Computed values

With r²SCAN, we obtain for Zr12Sn2TcSiO32 [Fmm2, orthorhombic] (remark: the magnetic order is undecided) a net magnetic moment μ of 0.06 μB per atom.
Calculations on MgAlV4O8 [F-43m, cubic] with r²SCAN (remark: the magnetic order is undecided) yield a net magnetic moment μ of 0.00 μB per atom.
Calculations on AgIn5V6O24 [P-1, triclinic] with r²SCAN+U yield a net magnetic moment μ of 0.00 μB per atom.
Calculations on TaSiTe [P4/nmm, tetragonal] with r²SCAN+rVV10 yield a net magnetic moment μ of 0.00 μB per atom.
With r²SCAN+U, we obtain for BeNiAl3BO8 [Pmc21, orthorhombic] a net magnetic moment μ of 0.00 μB per atom.
With r²SCAN+U, we obtain for LiMg12Ni4TcO18 [P4/nmm] (remark: the magnetic order is undecided) a net magnetic moment μ of 0.00 μB per atom.
With r²SCAN, we obtain for PrNiIn2 [Cmcm, orthorhombic] (remark: 4f moments left out) a net magnetic moment μ of 0.00 μB per atom.
With HSE, we obtain for SrCo2O4 [Pmmn, orthorhombic] a net magnetic moment μ of 0.00 μB per atom.
Calculations on Ba6Ti3Te2O18 [Imm2] with r²SCAN yield a net magnetic moment μ of 0.00 μB per atom.
Calculations on NaPd2GaSe4 [P4/nmm, tetragonal] with HSE yield a net magnetic moment μ of 0.00 μB per atom.
With r²SCAN, we obtain for MgPdS [F-43m] a net magnetic moment μ of 0.00 μB per atom.
With HSE06+D3, we obtain for chalcopyrite-type CuPN2 a net magnetic moment μ of 0.00 μB per atom.
Calculations on Co5Ge [Cmme, orthorhombic] with r²SCAN yield a net magnetic moment μ of 1.46 μB per atom.
Calculations on Sr2Zr3N5 [P21/m, monoclinic] with r²SCAN yield a net magnetic moment μ of 0.00 μB per atom.
With HSE, we obtain for Zn10Pt3O16 [Pmmm, orthorhombic] a net magnetic moment μ of 0.00 μB per atom.
Calculations on HfTiO4 [Pmma] with r²SCAN yield a net magnetic moment μ of 0.00 μB per atom.
With r²SCAN, we obtain for Pd30Zn4As [Pmmm] a net magnetic moment μ of 0.00 μB per atom.
With r²SCANh, we obtain for PtIn7V7O28(SO4) [P1, triclinic] a net magnetic moment μ of 0.00 μB per atom.
Calculations on Sr2ScHf2ON4 [R3m, rhombohedral] with r²SCAN yield a net magnetic moment μ of 0.00 μB per atom.
Calculations on Pt5AgP [P4/mmm, tetragonal] with r²SCAN yield a net magnetic moment μ of 0.00 μB per atom.
With r²SCAN, we obtain for NbRh4Be3 [P4/mmm, tetragonal] a net magnetic moment μ of 0.00 μB per atom.
With r²SCAN+rVV10, we obtain for Cd2SiS4 [Fd-3m, cubic] a net magnetic moment μ of 0.00 μB per atom.
With r²SCAN, we obtain for G-phase Zr6Ni16Si7 a net magnetic moment μ of 0.00 μB per atom.
With r²SCAN, we obtain for TiV2O7 [C2/c, monoclinic] a net magnetic moment μ of 0.00 μB per atom.